DFT results

When monoclinic Cd4O8SiSn (space group P2/m, no. 10) (at the lattice parameters of Cu4SnSiO8) is calculated with PBE (remark: doubtful: the result may have an error that comes from the set-up or the analysis), the average first-shell bond length around the Cd site is 2.189 angstrom.
When monoclinic Cd6S2Se3Te (space group Cm, no. 8) is calculated with PBE, the average first-shell bond length around the Cd site is 2.866 angstrom.